Computed values

compound  space group  method  formation enthalpy [eV per atom]
LiLa2AgO2Se2  P-4m2, tetragonal  r2SCAN  -2.45
Co3Pt2  Fdd2, orthorhombic  r2SCAN  -0.03
RhIr2Sn4  R-3m, rhombohedral  r2SCAN  -0.30
NdPdAs  P6_3/mmc, hexagonal  r2SCAN  -1.32
RbMgPdF6  Imma, orthorhombic  r2SCAN  -2.64
Ba2PdSn2  C2/m, monoclinic  r2SCAN  -0.76
C36H20N10O10Pb2  P-1, triclinic  r²SCAN+rVV10  -0.15
Cu4Zn  I4/m, tetragonal  r2SCAN  -0.06
Fr2TeO2F4  C2/m  r2SCAN  -2.21
YRhPtAu  Pmmm, orthorhombic  r2SCAN  -0.81
Cs3Ca2F7  I4/mmm, tetragonal  r2SCAN  -3.60
RaB12H12  P31c, trigonal  r2SCAN  -0.39
MoPd4Pt4  I4/mmm  r2SCAN  -0.16
C32H30Cl2N6Pd  C2  r²SCAN+rVV10  -0.01
Ni5In3  Cmmm, orthorhombic  r2SCAN  -0.06
KAgMgS2  P2/c, monoclinic  r²SCAN+rVV10  -1.13
FrRb4Br5  Immm, orthorhombic  r²SCAN+rVV10  -1.96
Na2PdO2  Cmc2_1, orthorhombic  r2SCAN  -1.23
NbVMo6  P4/mmm, tetragonal  r2SCAN  -0.08
TiMnCo2Ir2Ga2  P-4m2, tetragonal  r2SCAN  -0.58
Sc2CoSi2  C2/m, monoclinic  r2SCAN  -0.82
Sc2FeAuC  P4/mmm, tetragonal  r2SCAN  -0.61
Ag3VSe3S  R3m, rhombohedral  r²SCAN+rVV10  -0.35
Cr2(PO4)3  P2_1/c, monoclinic  r²SCAN+U  -2.16